DFT results

[DFT-PBEsol] PtRh₂LaB in P4/mmm, No. 123, lattice fixed to that of YRh₂PtB: average nearest-neighbor distance = 2.263 Å, mean bond length between the La site and its 12 nearest neighbours = 2.958 Å
[DFT-r2SCAN] ordered In₀.₁₂₅Ga₀.₆₂₅Al₀.₂₅P in R3m, No. 160, lattice fixed to that of InGa₅Al₂As₈: average nearest-neighbor distance = 2.459 Å, mean bond length between the P site and its 4 nearest neighbours = 2.481 Å
[DFT-r2SCAN] AuSr₂Ge in Amm2, No. 38, lattice fixed to that of Sr₂IrGe: average nearest-neighbor distance = 2.876 Å, mean bond length between the Au site and its 2 nearest neighbours = 2.571 Å
[DFT-HSE06] Li₅NBr₂ in Immm, No. 71, +1.12% [010]/[100] shear strain: average nearest-neighbor distance = 2.095 Å, shortest Br nearest-neighbour distance = 2.651 Å, maximum first-shell Br–neighbour separation r_max = 2.755 Å
[DFT-r2SCAN] CuHf in P4/nmm, No. 129, lattice fixed to that of HfPd: average nearest-neighbor distance = 2.764 Å, mean bond length between the Cu site and its 14 nearest neighbours = 3.011 Å
[DFT-r2SCAN] Cu₄BaAs₂ in Cmmm, No. 65, lattice fixed to that of BaCu₄P₂: average nearest-neighbor distance = 2.502 Å, mean bond length between the As site and its 4 nearest neighbours = 2.366 Å
[DFT-PBEsol] rutile ZnF2 in P42/mnm (remark: doubtful): average nearest-neighbor distance = 2.028 Å
[DFT-r2SCAN] Mo₅TiSb₂ in P-4m2, No. 115, lattice fixed to that of TiV₅Sb₂: average nearest-neighbor distance = 2.545 Å, mean bond length between the Mo site and its 14 nearest neighbours = 2.879 Å
[DFT-r2SCAN] InCu₂Ba₂ in Immm, No. 71 (remark: doubtful: two programs disagree under PBEsol): average nearest-neighbor distance = 2.986 Å, c lattice constant = 9.993 Å
[rVV10] Sb₂Se₃ in P-1, No. 2, lattice fixed to that of Sb₂S₃: average nearest-neighbor distance = 2.643 Å, mean bond length between the Se site and its 2 nearest neighbours = 2.661 Å
[DFT-PBEsol] NbTiSr₂O₆ in I4/m, No. 87, lattice fixed to that of Sr₂AlNbO₆: average nearest-neighbor distance = 2.066 Å, mean bond length between the Ti site and its 6 nearest neighbours = 1.936 Å
[DFT-r2SCAN] Sn₂ZrO₆ in P-31m, No. 162, lattice fixed to that of ZrGe₂O₆: average nearest-neighbor distance = 1.980 Å, mean bond length between the Sn site and its 6 nearest neighbours = 1.975 Å
[DFT-r2SCAN] InBP2 in R3m, +2.4% uniaxial strain along [1-100], other dimensions held: average nearest-neighbor distance = 2.134 Å, shortest P nearest-neighbour distance = 1.942 Å, maximum first-shell P–neighbour separation r_max = 2.283 Å
[DFT-HSE06] ordered Ba₀.₅Sr₀.₅CaOSe in P3m1, No. 156, lattice fixed to that of BaSrCa₂O₂S₂: average nearest-neighbor distance = 2.382 Å, mean bond length between the Se site and its 3 nearest neighbours = 2.756 Å
[DFT-r2SCAN] ordered Y₂In₀.₅Al₀.₅ in P-6m2, No. 187, lattice fixed to that of Sc₄InAl: average nearest-neighbor distance = 2.928 Å, mean first-shell distance at the Y site = 3.191 Å
[DFT-HSE06] ordered LiSr₀.₅Ca₀.₅Bi in P-3m1, No. 164, lattice fixed to that of Li₂SrCaSb₂: average nearest-neighbor distance = 2.948 Å, mean bond length between the Bi site and its 3 nearest neighbours = 2.762 Å